alpha-O [C2/m] by MN15-L -> calculated band gap 2.02 eV
HgCd3Te4 [P-4m2] by DFT-PBEsol -> calculated band gap 0.24 eV; vs observed: Cd0.75Hg0.25Te (alloy, F-43m): optical gap = 1.15 eV (film, electrodeposited as x = 0.72, annealed at 300 C with Hg loss, optical absorption)
Ba3Si5 [P-62m] by hybrid DFT (HSE06) -> calculated band gap 0.00 eV
Mg3PCl3 [Pm] by PBEsol+D3(BJ) -> calculated band gap 1.88 eV
CuInSb [F-43m] by hybrid DFT (HSE06) -> calculated band gap 0.00 eV
Ag2B2SeTe3 [C2], biaxially strained by +1.5% in the (001) plane by MVS -> calculated band gap 1.70 eV
FeV5 [P4/mmm], using the Ta5Fe cell parameters by DFT-PBEsol (remark: doubtful) -> calculated band gap 0.00 eV
IrMo3Ti4 [Pmmm] by BEEF-vdW -> calculated band gap 0.00 eV
AlScN2 [R-3m], under uniaxial strain of -0.8% in the [11-20] direction by hybrid DFT (HSE06) -> calculated band gap 1.88 eV
InAl3P2As2 [R3m], at 2 GPa by r2SCAN+D3(BJ) -> calculated band gap 1.59 eV
Ta2Hf2CN3 [Cmmm] by hybrid DFT (HSE06) -> calculated band gap 0.00 eV
β-KrF2 [P42/mnm] by r2SCAN+rVV10 -> calculated band gap 3.27 eV
Sb2Se2ICl [C2/m] by DFT (LDA) -> calculated band gap 0.29 eV
Ni2CuSn [I4/mmm] by vdW-DF-cx -> calculated band gap 0.00 eV
KInC2O6 [R-3], +1.6% biaxial strain in the (0001) plane by DFT (r2SCAN) -> calculated band gap 4.11 eV
half-Heusler NiZnSb by hybrid DFT (HSE06) -> calculated band gap 0.00 eV
ZrCu2Na2Te4 [C2/m] by hybrid DFT (HSE06) -> calculated band gap 0.00 eV
AgGeP [R3m], on the lattice of AuGeP by BEEF-vdW -> calculated band gap 0.75 eV
Al2Sc3N5 [R-3m], +3% (0001) biaxial strain, out-of-plane dimension fixed by evGW0@r2SCAN -> calculated band gap 1.82 eV
Hg2Cd3Te5 [I-4m2] by hybrid DFT (HSE06) -> calculated band gap 0.78 eV
AlZn2Sc3Mg3 [P-62m], using the Mg3Y3Zn2Al cell parameters by hybrid DFT (HSE06) -> calculated band gap 0.00 eV
Zn4SSe3 [P3m1] by WC -> calculated band gap 1.26 eV
W4Se3STe4 [Pm] by r2SCAN+rVV10 -> calculated band gap 0.68 eV
NiPd2Ta [P4/mmm], biaxially strained by -3.6% in the (001) plane by HSE03 -> calculated band gap 0.00 eV
In2CuAgNi2 [P3m1] by hybrid DFT (HSE06) -> calculated band gap 0.00 eV
BaSrSeSO8 [P3m1], -0.5% biaxial strain in the (10-10) plane by r2SCAN+SOC -> calculated band gap 4.96 eV
Pb4O2SBr2 [C2/m] by hybrid DFT (HSE06) -> calculated band gap 2.44 eV
Ta2PtS4Se2 [C2/m] by HSE06+D3(BJ) -> calculated band gap 0.00 eV
diamond-cubic Ge [Fd-3m] by hybrid DFT (HSE06) -> calculated band gap 0.74 eV
Ga2PSb [R3m], using the In2PSb cell parameters by r2SCAN+rVV10 -> calculated band gap 0.00 eV
AuBa2P [R3m] by hybrid DFT (HSE06) -> calculated band gap 1.22 eV
WNbVC3 [I4mm], under uniaxial strain of +0.5% in the [100] direction by WC -> calculated band gap 0.00 eV